First-principles data

[r2SCAN molecular dynamics] bare (0001) surface of α-quartz SiO₂, closed by siloxane bridges, one impact of a neutral 25 eV Ar atom, perpendicular impact on a slab at 0 K, lateral offsets of 1.66 Å from an uppermost O and 1.59 Å from O lying 0.2 Å below the top, depth positive below the highest host atom (remark: one trajectory, not a mean): potential energy gain after 1.2 fs = -0.03 eV, potential energy gain after 7.1 fs = 0.15 eV, potential energy gain after 13.1 fs = 1.40 eV, potential energy gain after 19.4 fs = 5.52 eV, potential energy gain after 22.2 fs = 7.48 eV, potential energy gain after 26.8 fs = 8.87 eV
[r2SCAN molecular dynamics] Si(111) with one Si-H bond per outermost atom, of which 7.8 per nm² are converted to Si-I, recoil ejection of I from the surface, PKA: outermost I with 1 I–Si bond to the surface, E_PKA = 3.238 eV, direction: outward normal, cell: 1.15 nm², temperature: 0 K, one trajectory: potential energy gain after 23.68 fs = 0.52 eV, potential energy gain after 51.5 fs = 1.16 eV, potential energy gain after 87.27 fs = 1.94 eV, potential energy gain after 131 fs = 2.40 eV, potential energy gain after 178.69 fs = 2.16 eV
[r2SCAN molecular dynamics] fluorinated m-HfO₂ (001) slab, 7.6 bridging F/nm², then 5.7/nm² O each exchanged for 2 F, recoil ejection of HfF from the surface, single trajectory, 7.658 eV kick to the whole HfF group along the outward normal (2 Hf-O and 5 Hf-F surface bonds, Hf 1.61 Å below the topmost atom), 1.06 nm² surface cell at 0 K (remark: may be off, as the trajectory didn't conserve energy well): potential energy gain after 20.04 fs = 0.99 eV, potential energy gain after 41.04 fs = 1.96 eV, potential energy gain after 65.04 fs = 3.01 eV, potential energy gain after 98.04 fs = 3.82 eV, potential energy gain after 137.04 fs = 4.69 eV, potential energy gain after 188.04 fs = 4.90 eV
[r2SCAN molecular dynamics] reorganized amorphous Si₃N₄ network with fluorine and NH present, one impact of a neutral 15 eV Ar atom, incident along the surface normal, aim point 0.1 Å from the topmost Si, trajectory 0.69 Å from F (0.6 Å above the top) and 0.10 Å from Si (0.8 Å below the top), T = 0 K, depth measured down from the topmost host atom (negative above) (remark: one trajectory, not a mean; a learned potential made the glass): potential energy gain after 235.3 fs = 5.14 eV, potential energy gain after 316.3 fs = 4.15 eV